compound; symmetry; functional; computed least direct gap [eV]; lab value
In2Eu3P4; No. 58; B3LYP; 0.85; band gap 0.5 eV (approximate, from ln rho = Eg/2kT fit over 130-300 K, resistivity vs temperature)
Ga2BaGe2O8; No. 14; B3LYP; 5.43; -